Calculations on an added Rh atom in a-TiSi2O6 (total charge +1, sample mean over the set of cells) with DD-PBE0 on r2SCAN geometries (remark: not checked against measurements; a learned potential made the glass) yield an overall barrier to travel 10 Å from the most stable position of 1.21 eV.
With transition-state theory with Eckart tunneling on CCSD(T)//ωB97X-D3(BJ), we obtain for the gas-phase formation of InH3 and HCl from InH2Cl and H2 by protonolysis (remark: the same calculation in ωB97M-V missed its lab check on rates; its basis overbinds saddles with such heavy atoms, so the barrier is probably too low) a log₁₀ of the rate coefficient in cm³ molecule⁻¹ s⁻¹ at 100 °C in the high-pressure limit of -29.3, a log₁₀ of the rate coefficient in cm³ molecule⁻¹ s⁻¹ at 200 °C in the high-pressure limit of -25.6, a log₁₀ of the rate coefficient in cm³ molecule⁻¹ s⁻¹ at 300 °C in the high-pressure limit of -23.1 and a log₁₀ of the rate coefficient in cm³ molecule⁻¹ s⁻¹ at 400 °C in the high-pressure limit of -21.4.
With DFT (r2SCAN), we obtain for a Si dangling bond (backed by three Si, a centre of the Pb family) near the interface of HfO2 on SiO2 on Si(110) (0.8 Å into the Si from interface 4, the lower (110) face of Si against SiO2, total charge 0, reaction: Si• + H2 → Si-H + H) (remark: one path at one site in one model; the released atom ends up bonded, not free; the same calculation in HSE06 missed its lab check) an energy of the initial state with respect to the neutral dangling bond plus free H2 of 0.25 eV, an E_TS relative to neutral DB + H2(g) of 0.79 eV and a relative energy of the final state (zero: separated neutral dangling bond and H2 gas molecule) of 0.22 eV.
Calculations on the reaction Ni(CH2CHCH2)2(g) + 3 Al(CH3)3(g) → NiAl(s) + 2 Al(CH2CHCH2)(CH3)2(g) + 5/4 C2H4(g) + 5/2 CH4(g) with RPBE//rev-vdW-DF2 (remark: this method missed its lab check, putting depositions too far uphill) yield a ΔE_elec of reaction of -2.25 eV, a reaction free energy ΔG(T = 200 °C, p_i = 1 bar for each gas) of -2.80 eV, a reaction free energy ΔG(T = 300 °C, p_i = 1 bar for each gas) of -2.93 eV and a reaction free energy ΔG(T = 400 °C, p_i = 1 bar for each gas) of -3.05 eV.
With rev-vdW-DF2, we obtain for a 5-layer stack of BN in Ab Ba Ac Ca Ac stacking (sites labeled bottom to top, uppercase for anions and lowercase for cations) (remark: not checked against measurements; this method probably binds layers somewhat too strongly) an areal binding energy per interlayer interface of 21.20 meV/Å^2.
Calculations on La on Si's site in 4H-SiC (space group P63mc) (4H polytype, quasi-cubic (k) Si site, neutral, 1 unpaired electron, averaged over directions) with r2SCAN + T-matrix and Boltzmann transport (remark: this method missed its lab check; leaves out scattering by the defect's spin or reorientation) yield a critical defect density n_c for a 10% loss of lattice thermal conductivity (LTC) at 300 K of 1.1e+18 cm^-3 and a critical defect density n_c for a 50% loss of lattice thermal conductivity (LTC) at 300 K of 2.7e+19 cm^-3.
With r2SCAN+rVV10, we obtain for an α-In2Se3-type In2SeTe2 monolayer ordered Se-In-Te-In-Te upward (fixed-lattice homogeneous switching, polar form whose fourfold metal lies below) (remark: not checked against measurements; rough, as the gap is nearly or fully closed) a ΔE_sw from the polar form of 40.44 meV per 5-atom cell and a reversed-to-polar switching barrier of 27.17 meV per 5-atom cell.
With r2SCAN with HSE06 band edges, we obtain for Zr replacing Al (ZrAl) in InAl3As4 (space group P-43m) (ordered alloy, under the most favorable growth conditions for the defect, Δμ_Zr = -1.89 eV and Δμ_Al = -0.47 eV relative to the elemental phases) (remark: not checked against measurements) a defect formation energy of the +1 charge state for E_F at the valence band edge of 0.96 eV, a defect formation energy of the -1 charge state for E_F at the valence band edge of 4.51 eV, a defect formation energy of the -2 charge state for E_F at the valence band edge of 7.09 eV and a defect formation energy E^f for a mid-gap Fermi level of 2.04 eV.
With B3LYP-D4/C-PCM, we obtain for the first transition state in the aqueous acid hydrolysis of the Si-Ge bond of SiH(OH)2-GeH3 (a cluster model of SiGe) with H3O⁺ (3 further explicit waters, etchant at 1 mol/L, direct path with no adduct; at this point: Si-O forms, Si-Ge breaks and H transfer) a Si–Ge_LG distance (LG: leaving group) of 3.147 Å, an imaginary frequency magnitude of 99 cm^-1, a r(Si–O, forming) of 1.700 Å and a ∠(incoming group···central atom–leaving group) of 180 deg.
With PBE0-D3(BJ)//ωB97X-D3(BJ), we obtain for the bimolecular oxidative-addition reaction between Ru(CO)4(g) and PH3(g) producing RuH(PH2)(CO)4(g) (remark: the same calculation in ωB97M-V missed its lab check on transition metals' reaction enthalpies) an enthalpy change from reactants to products at 298 K of -116.0 kJ/mol.
With LAK on r2SCAN geometries, we obtain for ZnSe (F-43m) at a substitutional P doping level of 3.4×10²⁰ cm⁻³ (Se-site dopant fraction x = 1.56%) (without spin-orbit coupling, periodic arrangement of neutral dopant atoms, undoped bulk r2SCAN cell dimensions) (remark: not checked against measurements) an energy shift of the top of the valence band on doping, with the cores of the host atoms lined up of 0.099 eV, a band-unfolding weight of the VBM state of 81 %, a phosphorus character of the valence band edge of 8.8 %, a conduction-band shift ΔE_c relative to the undoped crystal, aligned at the host cores of 0.039 eV, an unfolded spectral weight of the conduction band minimum of 99 % and a fraction of the conduction band edge state on phosphorus of 0.6 %.
Calculations on vacancy-mediated migration of Li in Ti2AlC (space group P63/mmc) (substituting for Al, as a complex with a vacant Al site) with PBEsol on r2SCAN geometries (remark: not checked against measurements; a structure wasn't relaxed in its final electronic state; activation energies built on it missed their lab check) yield a barrier to migration parallel to the (001) plane of 0.82 eV and an energy of the highest solute–vacancy exchange transition state above the lowest-energy solute–vacancy pair of 0.45 eV.